1. BiSb3SeTe5 (Imm2): PET-OMAD-S (machine-learned potential) shear modulus (Hill average) 10.50 GPa, Young's modulus (Hill average) 29.31 GPa